Formula; Case; Functional; Remark; Result
amorphous TiSi2O6; one CH4 molecule, at one cell's lowest site, centred 3.2 Å from the nearest atom of the undisturbed glass, closest contact H to O 2.72 Å; r²SCAN on r²SCAN+rVV10 geometries; "not checked against measurements; a learned potential made the glass"; solution energy (from the free gas, negative if bound) -0.12 eV
single Co atom adsorbed on a pseudomorphic W bilayer on Ta(110); -; PBEsol; "the same calculation in r2SCAN+rVV10 missed its lab check on metal adatoms; the added element's arrangement is assumed"; adsorption energy from the free atom (negative if bound) -5.310 eV
Ta–N bond-breaking step in wet etching of surface-oxidized tantalum nitride by aqueous H2O2 (TaO(OH)2-NHTaO(OH)2 cluster, no O–O scission); 3 additional explicit H₂O, etchant at 1 mol L⁻¹, path starting with binding of the new group at the metal center; PBE0-D3(BJ)/SMD//B3LYP-D4; "this method missed its lab check; the metal has fewer neighbors than in many solids, so may react far more easily than its film; the metal may hold too few waters; ωB97M-V's barriers on metals are below measured ones; forms with a further bridge, which can be much lower, were left out"; "Gibbs energy barrier at 25 °C (largest rise from the reactants or any minimum reached first) 36.4 kJ/mol; log10 of the Eyring rate per bond in s⁻¹ (25 °C, 1 mol/L of etchant) 6.4"
(2×1) Si(100) with Br on every dimer atom, one each, after 1.7 nm⁻² of the Br is displaced by F; reaction Br(surface) + 1/2 F2(g) → F(surface) + 1/2 Br2(g), in-plane supercell area: 1.18 nm2; HSE06//r²SCAN+rVV10; r2SCAN+rVV10 missed its lab check on metals; mean reaction energy (from zero up to this coverage) -2.60 eV
reaction Co(tmeda)Cl2* → Co(CH3N(CH2)CH2CH2N(CH3)CH3)Cl2* + H* on Si-terminated CoSi2(111) precovered with 6.1 I per nm²; 1.49 nm² cell, tmeda: tetramethylethylenediamine; rev-vdW-DF2; "this method missed its lab check on clean surfaces' barriers; the layer rearranges into a higher form than its reference, and a lower one may exist; the search may have missed a lower arrangement of the layer; the barrier may be too low, as DFT didn't follow the whole path; the clean surface was searched harder than the layer; it binds differently on the clean surface"; energy of the transition state less that on the clean surface, both relative to the gas 1.55 eV
gas-phase dissociative electron attachment e⁻ + Co(CO)2(NO)(NCMe) → Co(CO)2(NCMe) + NO⁻; NCMe: acetonitrile; B2GP-PLYP-D3(BJ)//ωB97X-D3(BJ); "not checked against measurements; spin-contaminated"; thermochemical threshold energy at 0 K 1.41 eV
free-standing ZrO2 slab (parent phase: antipolar orthorhombic Pbca, orientation: (001), cation layers: 6); indexed using lattice parameters 10.1, 5.3 and 5.1 Å, nothing adsorbed, 1 Sr-for-Zr substitution(s) with 1 O vacancy per 53 Å² cell, dopants at the film center; one-shot HSE06 on r²SCAN+rVV10 orbitals and geometries; "not checked against measurements; the doped film is only metastable; includes a rearrangement of a face"; solution energy (taking up rock-salt SrO and giving off monoclinic ZrO2) 0.567 eV per Sr
amorphous mixed oxide of indium, gallium and zinc in the atomic proportions 2:1:3; "O atom (bonded to 2 In and 2 Zn; 2.95 Å from the defect) at an O vacancy holding two H (charge 0; as two H on metals; the missing O was bonded to 1 Ga and 3 Zn; nearest metals Zn at 1.9 Å, Zn at 2.0 Å, Zn at 2.5 Å, Ga at 3.2 Å and Zn at 3.3 Å)"; LAK on r²SCAN geometries; "such values missed their lab check; a learned potential made the glass"; quadrupole coupling C_Q of ¹⁷O 2.14 MHz
tetragonal SrTiO3; vanadium substituting for titanium, charge 0, spin 1/2, about C1 symmetry, nucleus: O with 1 V at 1.94 Å, 1 Ti at 1.95 Å and 2 Sr at 2.64 to 2.67 Å, 1.94 Å from the atom with the most spin; PBEsol on HSE06 geometries; some of the distortion may be the host's own; "isotropic ¹⁷O hyperfine coupling a 3.46 MHz; axial ¹⁷O hyperfine coupling b (A∥ = a + 2b) -3.24 MHz; quadrupole coupling eQVzz/h of ¹⁷O -1.74 MHz; net spin on the atom (in its Voronoi cell) 0.018 electrons"
bare β-Si3N4(10-10); Cl atom (bonded to Si of the surface) of reacted SiH2Cl2 (split into ClH2Si (on N) and Cl (on Si)), coverage 0.76 per nm²; PBEsol ΔSCF on r²SCAN+rVV10 geometries; "its lab check passed, but had no case like this; other products may be lower"; core-level Cl 2p3/2 binding energy (from the vacuum level of the adsorbate-free surface, calibrated to one measured line) 205.37 eV
(CH3)3CNH2(ads) → (CH3)3CNH(ads) + H(ads) on Mo(110) at a (CH3)3CN precoverage of 2.9 nm⁻²; periodic surface cell of 1.75 square nanometres; r²SCAN+rVV10//rev-vdW-DF2; the same calculation in rev-vdW-DF2 missed its lab check on clean surfaces' barriers; "activation barrier from the adsorbed reactant 0.86 eV; energy of the transition state relative to the gas-phase reactant 0.30 eV"
hexagonal La2O3(0001) hydroxylated to 10.0 OH groups/nm²; "surface O atom (bonded to H and 2 La, and to Al of the adsorbate; donating an H bond to O; 0.1 Å above the adsorbate-free surface's top heavy atom) beside the adsorbed product of the step O-H* + AlMe2(OiPr) → O-AlMe(OiPr)* + CH4, coverage 0.83 × 10¹⁴ cm⁻²"; r²SCAN ΔSCF on r²SCAN+rVV10 geometries; "its lab check passed, but had no case like this; one of several forms of this termination; the surface is metastable, as it has a lower form; the substrate's O line converged slowly; the product may have lower forms"; initial-state part of the O 1s shift (relative to the substrate's own line) 1.58 eV